- perovskite BaTiO3 with 1 La for Ba and 1 Na for Ba in 8 formula units, lowest arrangement found, stress-free, space group Cm, pseudocubic axes a ≤ b ≤ c, single domain at 0 K and fixed strain: r2SCAN+rVV10 with PBEsol's Born charges and ε∞ (remark: this method missed its lab check; seems to include a switch that may be irreversible; the cell is polar, so this may be a frozen ferroelectric's response; its force constants are noisier than usual) induced polarization along the a axis at 1 MV/cm for the softer field polarity 37.36 μC/cm2, energy stored per unit volume at 1 MV/cm along a, in the more easily polarised sense 4.71 J/cm³